oxygen interstitial defect in a-In-Ga-O, In/Ga = 2/1, charge 0, as a peroxide ion, with O bonded to In at 2.15 Å, In at 2.15 Å, and O bonded to Ga at 1.93 Å, In at 2.30 Å by r2SCAN (remark: a learned potential made the glass) => d_O–O 1.485 Å, highest harmonic vibrational frequency of the defect atoms (host fixed) 870 cm^-1, mean Bader atomic charge Q_B of the specified O atoms -0.71 e
hole-induced peroxide defect (self-trapped holes, net charge +2) in amorphous In-Ga-Zn oxide of atomic ratio In:Ga:Zn = 4:2:3, charge +2, as a peroxide ion, with O bonded to Zn at 2.14 Å, In at 2.23 Å, and O bonded to Zn at 2.05 Å, Zn at 2.09 Å, In at 2.36 Å by r2SCAN (remark: a learned potential made the glass; the holes would rather be in the valence band) => d_O–O 1.511 Å, highest harmonic vibrational frequency of the defect atoms (host fixed) 802 cm^-1, mean Bader atomic charge Q_B of the specified O atoms -0.71 e
interstitial O in amorphous InGaZnO4 of low density (5.24 g/cm³), charge 0, as a peroxide ion, with O bonded to In at 2.15 Å, In at 2.43 Å, and O bonded to In at 2.15 Å, In at 2.23 Å by r2SCAN (remark: a learned potential made the glass) => d_O–O 1.520 Å, highest harmonic vibrational frequency of the defect atoms (host fixed) 842 cm^-1, mean Bader atomic charge Q_B of the specified O atoms -0.71 e
oxygen interstitial defect in amorphous In-Ga-Zn oxide of metal composition In:Ga:Zn = 1:3:6, charge 0, as a peroxide ion, with O bonded to Ga at 2.25 Å, In at 2.27 Å, and O bonded to Ga at 1.92 Å, Zn at 2.03 Å, Zn at 2.27 Å by r2SCAN (remark: a learned potential made the glass) => d_O–O 1.501 Å, highest harmonic vibrational frequency of the defect atoms (host fixed) 808 cm^-1, mean Bader atomic charge Q_B of the specified O atoms -0.73 e